DFT results

DFT-PBEsol gives a (101̄0) slab of CaZnPb (with a thickness of about 12 Å) a cell parameter a of 4.705 Å, a lattice constant b of 7.542 Å, a mean distance to the closest neighbouring atom of 2.889 Å and an out-of-plane distance between the outermost atoms of 11.29 Å.